| Compound | Symmetry | System | Method | Remark | Isotropic part of the ²⁹Si hyperfine tensor [MHz] | Anisotropic ²⁹Si hyperfine constant b (A∥ = a + 2b) [MHz] |
|---|---|---|---|---|---|---|
| diamond cubic Si | Fd-3m, No. 227 | iron–zinc complex (Fe_i–Zn_Si), charge -1, spin 3/2, about C3v symmetry, nucleus: Si with 4 Si at 2.34 to 2.36 Å, 4.8 Å from the atom with the most spin, mean of 3 alike | DD-PBE0 on HSE06 geometries | the isotropic part lacks core polarization | 1.34 | -0.70 |
| beta-N4Si3 | P63/m, No. 176 | oxygen–carbon complex (ON–CSi), charge 0, spin 1/2, on the N site with 3 Si at a mean 1.73 Å, about Cs symmetry, nucleus: Si with 4 N at 1.73 to 1.78 Å, 2.9 Å from the atom with the most spin, mean of 2 alike | hybrid DFT (HSE06) | the isotropic part lacks core polarization | -43.5 | -3.12 |
| alpha-quartz SiO2 | P3221 | B on Si's site next to Ge on Si's site, charge 0, spin 1/2, about C1 symmetry, nucleus: Si with 4 O at 1.61 Å, 4.26 Å from the atom with the most spin | r2SCAN on HSE06 geometries | the isotropic part lacks core polarization | -0.35 | -0.28 |
| 4H-CSi | P63mc, No. 186 | fluorine–vacancy complex (F_i–V_Si), 4H polytype, charge 0, spin 3/2, on the hexagonal site of Si, about Cs symmetry, nucleus: Si with 4 C at 1.84 to 1.89 Å, 1.84 Å from the atom with the most spin, mean of 5 alike | r2SCAN on HSE06 geometries | a state with opposed spins is lower; not HSE06's ground state; the isotropic part lacks core polarization | 11.6 | 0.14 |
| zinc-blende Si0.5Ge0.5 | - | vacancy–phosphorus complex (VSi–PGe), an ordered alloy, charge -2, spin 1/2, about Cs symmetry, nucleus: Si with 4 Ge at 2.40 to 2.42 Å, 6.32 Å from the atom with the most spin, mean of 2 alike | r2SCAN on HSE06 geometries | the isotropic part lacks core polarization | -15.2 | -2.42 |
| zircon-type HfO4Si | - | oxygen divacancy (VO–VO), charge -3, spin 1/2, about C1 symmetry, nucleus: Si with 4 O at 1.59 to 1.64 Å, 3.21 Å from the atom with the most spin | DD-PBE0 on HSE06 geometries | the isotropic part lacks core polarization | -21.0 | -1.29 |
| sinoite (N2OSi2) | - | vacancy–aluminum complex (VO–AlSi), charge 0, spin 1/2, about C1 symmetry, nucleus: Si with 3 N at 1.71 Å, with the most spin | DD-PBE0 on HSE06 geometries | this charge is never the stable one; the isotropic part lacks core polarization | -359 | -38.0 |